We ran PET-OMat-S (machine-learned potential) on orthorhombic tridymite (SiO<sub>2</sub>) [C222<sub>1</sub>] (+1% uniaxial strain along [100]) and found that its energy relative to the unstrained structure is 0.324 meV per atom and its uniaxial tensile stress (negative in compression) is 0.665 GPa.
When TiNb2Ru4Al [R-3m] (+2% biaxial strain in the (0001) plane) is calculated with r²SCAN, the strain component in the direction normal to (0001) is -1.667 %.
We ran r2SCAN+rVV10 on NiCu4Al2 [R-3m] and found that its average volume per atom is 12.1 A^3/atom.
We ran AM05 on LaAlF6 [Fm-3m] and found that its average volume per atom is 18.0 A^3/atom.
We ran HSE on the Ru-Pt-Ni-Al compound Ru<sub>2</sub>PtNiAl<sub>4</sub> [P4mm] and found that its heat of formation is -0.94 eV per atom.
We ran r²SCAN on the indium oxide In<sub>2</sub>O<sub>3</sub> [C2/m] and found that its reciprocal of the direction-averaged inverse hole effective mass is 1.223 m₀.
We ran r²SCAN on the vanadium oxide VO [R-3m] (started as C2/m) (remark: doubtful) and found that its lattice constant c is 8.621 Å.
When the Ta-Co-Al compound TaCoAl<sub>5</sub> [P4/mmm] is calculated with HSE, the mean density of states in a window of roughly ±0.2 eV centred on E<sub>F</sub> is 0.338 states/eV per atom.
When the cerium copper ruthenium silicide Ce<sub>2</sub>CuRuSi<sub>2</sub> [P-4m2] (+0.75% biaxial strain in the (001) plane) is calculated with GGA-PBEsol, the magnetization M is 0.20 μB/atom.
We ran HSE on ordered Al<sub>0.4</sub>Ga<sub>0.6</sub>As [Imm2] and found that its theoretical min. direct gap is 1.891 eV. Experimentally, Al0.4Ga0.6As (alloy, F-43m) has a band gap of 1.92 eV (film, 296 K, band-edge photoluminescence peak energy, composition by AES).
When GaAlSTeSe [P1] (P1 order with 43% unlike pairs) is calculated with GGA-PBEsol, the average volume per atom is 26.0 A^3/atom.
When the scandium zinc telluride Sc<sub>6</sub>ZnTe<sub>2</sub> [P-62m] is calculated with r²SCAN, the mean density of states in a window of roughly ±0.2 eV centred on E<sub>F</sub> is 1.048 states/eV per atom.
When Hf<sub>2</sub>VS<sub>4</sub>Se<sub>2</sub> [P3m1] is calculated with r2SCAN+D3(BJ), the maximum spin magnetic moment on a single atom is 1.200 μB.
We ran HSE on the potassium gallium phosphide K<sub>3</sub>GaP<sub>2</sub> [C2/c] and found that its heat of formation is -0.42 eV per atom.
We ran WC on the lanthanum aluminum silicide LaAl<sub>2</sub>Si<sub>2</sub> [P-3m1] and found that its mean density of states in a window of roughly ±0.2 eV centred on E<sub>F</sub> is 0.396 states/eV per atom.
We ran PBEsol+DMFT on the Co-Ag-Al compound Co<sub>3</sub>AgAl<sub>4</sub> [P3m1] and found that its largest paramagnetic-state d-shell local moment at long times is 0.671 μB, its largest instantaneous d-electron local moment is 1.549 μB and its QP mass enhancement is 1.945.